Formula, System, Method, Remark, Result
aqueous cleavage of the Ti-N bond of Ti(OOH)(OH)2-NHTi(OH)3 (a cluster model of titanium nitride in peroxide) by HO2⁻ (keeping its O-O bond), "3 added explicit waters, c(etchant) = 1 mol/L, via initial addition of the new group to the metal", PBE0-D3(BJ)/SMD//B3LYP-D4, "this method missed its lab check; no saddle was found, so a constrained structure stands in for it; includes the metal's uptake of water; the metal may hold too few waters; forms with a further bridge, which can be much lower, were left out", ΔG of TS1 for Ti-O bond formation at 25 °C with respect to the separate reactants -30.7 kJ mol⁻¹
the aqueous cleavage of the Ge-Sn bond of GeF3-SnH3 (a cluster model of GeSn) by water, "3 further explicit waters, in pure water, associative path", LC-ωPBE-D3(BJ)/SMD//B3LYP-D4, "this method missed its lab check; in ωB97M-V/SMD it lies below a neighboring minimum, so is no barrier from that side", "Gibbs energy of the first transition state relative to the separated reactants (2 Ge-O bonds form, 25 °C) 41.5 kJ/mol"
the aqueous oxidation of the Si-Si bond of Si(OH)3-SiH3 (a cluster model of silicon) by H2O2, "3 further explicit waters, etchant at 1 mol/L, multistep oxidation", ωB97M-V/SMD//B3LYP-D4, "this method missed its lab check; in ωB97M-V/SMD it lies below a neighboring minimum, so is no barrier from that side", "ΔG_TS1 referenced to the separate reactants (Si–O bond making and H transfer, T = 25 °C) 71.9 kJ mol⁻¹; relative Gibbs energy of TS2 (hydrogen transfer, 25 °C, separated reactants as zero) 65.9 kJ mol⁻¹"
Si–N scission of a water-solvated silicon nitride cluster (Si(NHSiH₃)F₂-NHSiH₃) by HF in combination with the H₃O⁺ cation, "1 M pre-complexed etchant, +3 explicit H2O, associative route", ωB97M-V/C-PCM//B3LYP-D4, this method missed its lab check; a structure keeps a stray imaginary mode, "ΔG_TS1 referenced to the separate reactants (Si–F bond making and H transfer, T = 25 °C) 47.7 kJ mol⁻¹"
"Si(OH)₃-GeH₃ + H₂O₂ reaction in water (Si–Ge bond oxidation, cluster model of SiGe)", "stepwise oxidation mechanism, 3 additional explicit waters, etchant concentration 1 mol/L", PBE0-D3(BJ)/SMD//B3LYP-D4, "this method missed its lab check; in ωB97M-V/SMD it lies below a neighboring minimum, so is no barrier from that side", "ΔG_TS1 referenced to the separate reactants (Si–O bond making and H transfer, T = 25 °C) 67.0 kJ mol⁻¹"
NH₂O⁻-mediated Si–N bond breaking in the SiF₃-N(SiH₃)₂ cluster model of silicon nitride in water, "explicit solvation by 3 further H2O, 1 mol dm⁻³ etchant, by an associative mechanism", r2SCAN-D4/SMD//B3LYP-D4, "this method missed its lab check; no saddle was found, so a constrained structure stands in for it; in ωB97M-V/SMD it lies below a neighboring minimum, so is no barrier from that side", ΔG of TS1 for Si-N bond formation at 25 °C with respect to the separate reactants 31.4 kJ mol⁻¹
the aqueous cleavage of the Ge-Si bond of Ge(OSiH3)2(SiH3)-SiH3 (a cluster model of SiGe under its native oxide) by HF2⁻, "3 further explicit waters, etchant at 1 mol/L, associative path", ωB97M-V/SMD//B3LYP-D4, "this method missed its lab check; no saddle was found, so a constrained structure stands in for it", "ΔG of TS1 for Ge-F bond formation at 25 °C with respect to the separate reactants 43.5 kJ mol⁻¹; G(TS2) − G(separated reactants) for the Ge–Si bond-breaking step at 25 °C 141.9 kJ mol⁻¹; relative Gibbs energy of transition state 3 (Ge-F formation and 2 H transfers, separated reactants = 0, 25 °C) 137.3 kJ mol⁻¹"
H₂SO₄-facilitated splitting of the Si–N linkage of Si(OH)₃-NHSiH₃ (a molecular model of silicon nitride) by water in aqueous media, "1 M pre-complexed etchant, +3 explicit H2O, associative route", r2SCAN-D4/SMD//B3LYP-D4, "this method missed its lab check; in ωB97M-V/SMD it lies below a neighboring minimum, so is no barrier from that side", ΔG of TS1 for Si-O bond formation at 25 °C with respect to the separate reactants 20.5 kJ mol⁻¹
aqueous Si-Ge oxidation by CH3CO3H (SiGe cluster model: Si(GeH₃)₂F-GeH₃), "stepwise oxidation mechanism, 3 additional explicit waters, etchant concentration 1 mol/L", PBE0-D3(BJ)/SMD//B3LYP-D4, "this method missed its lab check; in ωB97M-V/SMD it lies below a neighboring minimum, so is no barrier from that side", "ΔG_TS1 referenced to the separate reactants (Si–O bond making and H transfer, T = 25 °C) 46.8 kJ mol⁻¹"
aqueous-phase Ge–H bond cleavage by H2O in a GeH(GeH₃)F–H cluster representing germanium, "in neat water with 3 additional explicit waters, associative route", ωB97M-V/SMD//B3LYP-D4, "this method missed its lab check; no saddle was found, so a constrained structure stands in for it", ΔG of TS1 for Ge-O bond formation at 25 °C with respect to the separate reactants 22.6 kJ mol⁻¹
aqueous oxidation of the Si-Si bond of Si(OH)-Si across the dimer of a nine-atom cage cut from Si(100) and capped with H (a cluster model of silicon) by peracetic acid, "stepwise oxidation mechanism, 3 additional explicit waters, etchant concentration 1 mol/L", ωB97M-V/C-PCM//B3LYP-D4, "this method missed its lab check; in ωB97M-V/SMD it lies below a neighboring minimum, so is no barrier from that side", "ΔG_TS1 referenced to the separate reactants (Si–O bond making and H transfer, T = 25 °C) 87.6 kJ mol⁻¹"
"Si(NH₂)F₂-NH₂ + H2O reaction in aqueous solution (Si–N cleavage, silicon nitride cluster model)", "in neat water with 3 additional explicit waters, associative route", PBE0-D3(BJ)/SMD//B3LYP-D4, "this method missed its lab check; in ωB97M-V/SMD it lies below a neighboring minimum, so is no barrier from that side", "ΔG of TS1 for Si-O bond formation at 25 °C with respect to the separate reactants 29.3 kJ mol⁻¹; relative Gibbs energy of TS2 (hydrogen transfer, 25 °C, separated reactants as zero) 30.0 kJ mol⁻¹; ΔG‡ of TS3 (step with 2 H transfers) with respect to the separated reactants at 25 °C 25.9 kJ mol⁻¹"